RbNa2SbO4 in I-42m by DFT (r2SCAN) → a 5.951 angstrom, c 7.658 angstrom, mass density 3.884 g/cm3, average nearest-neighbor distance ⟨d_NN⟩ 2.121 angstrom, d_min(Rb–first shell) 2.866 angstrom, first-shell Rb bond distance (max.) 3.160 angstrom
Br4InKTl2 in P2/m, (100) plane strained biaxially by -0.8% by DFT (r2SCAN) → a 8.222 angstrom, lattice constant b 4.659 angstrom, c 8.094 angstrom, mass density 4.997 g/cm3, average nearest-neighbor distance ⟨d_NN⟩ 3.305 angstrom, d_min(Br–first shell) 3.287 angstrom